| Compound | Case | Method | Remark | Result |
|---|---|---|---|---|
| Zr at the Σ7 (321)[-111] symmetric tilt grain boundary in bcc Mo | one solute atom per 0.93 nm² | RPBE | only its sign in r2SCAN was checked against measurements | effect of solute on work of separation, per solute atom, Rice-Wang (positive = cohesion-enhancing, negative = embrittling), without solute rearrangement to other surface sites 0.04 eV |
| Al solute at the fcc Cu Σ5 (001) twist grain boundary | one impurity atom per 0.64 nm² | r2SCAN | only its sign was checked against measurements | effect of solute on work of separation, per solute atom, Rice-Wang (positive = cohesion-enhancing, negative = embrittling), ground-state solute site on either fracture surface 0.02 eV; change in work of separation per unit area (solute at its most stable site on either fracture surface) 0.01 J/m² |
| Sb substituting for Si at the coincidence interface of tetragonal WSi2(110) with Si-terminated 3C-SiC(111) | areal solute density 1/0.71 nm⁻², commensurate 4:9 surface cells, θ = 0.2°, ε(SiC) = -1.7%, -2.5% | RPBE | the same calculation in r2SCAN missed its lab check; an idealized interface, with no sites tried inside the SiC | solute-induced change in the work of separation per solute atom in the Rice-Wang model, solute on the WSi2 side after fracture (negative = embrittling) -1.46 eV |
| Cl substituting for Ni at the coincidence interface of Pnma NiSi(010) with Ta-terminated WC-type TaN(0001) | areal solute density 1/1.42 nm⁻², commensurate 5:19 surface cells, θ = 7.4°, ε(TaN) = 3.5%, -3% | PBEsol | the same calculation in r2SCAN missed its lab check; an idealized interface, with no sites tried inside the TaN; the conductor would break within itself first | solute-induced change in the work of separation per solute atom in the Rice-Wang model, solute on the TaN side after fracture (negative = embrittling) -4.18 eV |
| O at the coincidence interface of Mo(110) with Ti(0001) | one solute atom per 1.05 nm², matched at 15:14 surface cells, rotated by 0.4°, Ti strained by 1.4% and -0.6% | RPBE | the same calculation in r2SCAN missed its lab check; an idealized interface, with no sites tried inside the Ti; the partner has distorted; a lower, rearranged form isn't counted; the host has moments that may be an artifact | change in ideal work of separation per segregant atom, Rice-Wang thermodynamic model, segregant on the Ti fracture surface (negative if embrittling) -1.50 eV |
| Cu solute at the fcc Rh Σ5 (001) twist grain boundary | one impurity atom per 0.72 nm² | r2SCAN | only its sign was checked against measurements | effect of solute on work of separation, per solute atom, Rice-Wang (positive = cohesion-enhancing, negative = embrittling), ground-state solute site on either fracture surface -0.30 eV; change in work of separation per unit area (solute at its most stable site on either fracture surface) -0.07 J/m² |
| Mg at the coincidence interface of Mo(110) with Al-terminated α-Al2O3(0001) | one solute atom per 0.77 nm², matched at 11:4 surface cells, rotated by 7.1°, Al2O3 strained by 2.4% and -3.9% | RPBE | the same calculation in r2SCAN missed its lab check; an idealized interface, with no sites tried inside the Al2O3; the cell's two interfaces act on each other across the thin layer | change in ideal work of separation per segregant atom, Rice-Wang thermodynamic model, segregant on the Mo fracture surface (negative if embrittling) 0.19 eV |
| W substituting for Ru at the Σ5 (310)[001] symmetric tilt grain boundary in RuAl with the CsCl structure | one impurity atom per 0.84 nm² | RPBE | not checked against measurements | effect of solute on work of separation, per solute atom, Rice-Wang (positive = cohesion-enhancing, negative = embrittling), ground-state solute site on either fracture surface -0.08 eV |
| substitutional Ti on the Al site at the Σ3 (112)[1-10] symmetric tilt grain boundary of CsCl-type NiAl | one impurity atom per 0.80 nm² | r2SCAN | not checked against measurements | effect of solute on work of separation, per solute atom, Rice-Wang (positive = cohesion-enhancing, negative = embrittling), ground-state solute site on either fracture surface -0.09 eV; change in work of separation per unit area (solute at its most stable site on either fracture surface) -0.02 J/m²; free-surface segregation energy ΔE_seg^FS in NiAl, relative to the solute on a substitutional bulk site, for the most stable site on either fracture surface (negative = segregation favored) -0.15 eV |
| interstitial N at the Σ5 (210)[001] symmetric tilt grain boundary in fluorite NiSi2 | one solute atom per 1.30 nm² | r2SCAN | not checked against measurements; the cut leaves faces that lie above the crystal's plain ones | effect of solute on work of separation, per solute atom, Rice-Wang (positive = cohesion-enhancing, negative = embrittling), without solute rearrangement to other surface sites 0.23 eV; ΔW_sep per unit area, no solute redistribution after cleavage 0.03 J/m²; E_seg^FS of an interstitial solute from bulk NiSi2, solute kept at its as-cleaved position (negative = bound) -2.46 eV |
| In at the Cu/β-Si3N4 coincidence phase boundary, (111) plane of Cu against (0001) plane of β-Si3N4 | areal solute density 1/0.50 nm⁻², commensurate 9:1 surface cells, θ = 0°, ε(Si3N4) = -0.3%, -0.3% | PBEsol | the same calculation in r2SCAN missed its lab check; an idealized interface, with no sites tried inside the Si3N4; the conductor would break within itself first; the fracture surfaces are metastable | change in ideal work of separation per segregant atom, Rice-Wang thermodynamic model, segregant on the Cu fracture surface (negative if embrittling) -0.94 eV |
| Ni_Si at the Σ11 (113)[1-10] symmetric tilt grain boundary in CaF2-type CoSi2 | one impurity atom per 0.94 nm² | r2SCAN | not checked against measurements; the host has moments that may be an artifact; the fracture surfaces are metastable | effect of solute on work of separation, per solute atom, Rice-Wang (positive = cohesion-enhancing, negative = embrittling), ground-state solute site on either fracture surface -0.27 eV; change in work of separation per unit area (solute at its most stable site on either fracture surface) -0.05 J/m²; free-surface segregation energy ΔE_seg^FS in CoSi2, relative to the solute on a substitutional bulk site, for the most stable site on either fracture surface (negative = segregation favored) -1.72 eV |
| indium impurity at the CSL Σ7 (21-30)[0001] symmetric tilt boundary in close-packed hexagonal ruthenium | one impurity atom per 0.61 nm² | r2SCAN | only its sign was checked against measurements; the host has moments that may be an artifact | effect of solute on work of separation, per solute atom, Rice-Wang (positive = cohesion-enhancing, negative = embrittling), without solute rearrangement to other surface sites -0.66 eV; ΔW_sep per unit area, no solute redistribution after cleavage -0.17 J/m² |
| Co at the coincidence interface of Cu(111) with bcc Ta(110) | 1 solute per 0.78 nm², 14:10 surface unit cell match, twist angle 10.2°, Ta strain 3.1% and -2.7% | RPBE | the same calculation in r2SCAN missed its lab check; an idealized interface, with no sites tried inside the Ta; the conductor would break within itself first | change in ideal work of separation per segregant atom, Rice-Wang thermodynamic model, segregant on the Ta fracture surface (negative if embrittling) -0.13 eV |
| S substituting for Si at the coincidence interface of Si-terminated CoSi2(111) with N-terminated wurtzite AlN(000-1) | areal solute density 1/1.10 nm⁻², commensurate 9:13 surface cells, θ = 13.9°, ε(AlN) = 0.7%, 0.7% | RPBE | the same calculation in r2SCAN missed its lab check; an idealized interface, with no sites tried inside the AlN; the conductor would break within itself first | solute-induced change in the work of separation per solute atom in the Rice-Wang model, solute on the CoSi2 side after fracture (negative = embrittling) -1.24 eV |
| W segregant at the N-terminated Rh(111)/TiN(111) coincidence interface | areal solute density 1/1.00 nm⁻², commensurate 16:13 surface cells, θ = 13.9°, ε(TiN) = -0.4%, -0.4% | RPBE | the same calculation in r2SCAN missed its lab check; an idealized interface, with no sites tried inside the TiN | solute-induced change in the work of separation per solute atom in the Rice-Wang model, solute on the TiN side after fracture (negative = embrittling) 0.97 eV |